Simulation summary

crystal  symmetry  functional  result  measured
MgZrN2  I41/amd  DFT (r2SCAN)  density 5.22 g/cm³; energy above competing phases -112 meV/atom; cohesive energy 5.85 eV/atom  -
Fe3NiAs4  P21/m  DFT (r2SCAN)  density 7.76 g/cm³; energy above competing phases 32 meV/atom; cohesive energy 3.90 eV/atom; states at Fermi level 0.24 per eV per atom  -
BaMgHgAs2  I-4m2  DFT (r2SCAN)  density 6.53 g/cm³; energy above competing phases 45 meV/atom; cohesive energy 2.82 eV/atom  -
magnesium monosulfide  P-6m2  r2SCAN+rVV10  density 2.65 g/cm³; energy above competing phases 59 meV/atom; cohesive energy 4.09 eV/atom  MgS (Fm-3m): cohesive energy 185 kcal/mol (six-coordinate structure); MgS (cubic, Fm-3m): density 2.68 g/cm³ (298 K)